Calculated properties

Compound  Space group  System  Method  Remark  Lowest stable charge state [e]
2H-molybdenum(IV) sulfide  -  Sr_{Mo} defect  DD-RSH-CAM  a further charge may be stable; a lower state may be missing; the carriers may be the host's own  -2
IGZO  R3m  Cr_{Ga} defect  HSE06  this method missed its lab check  0.00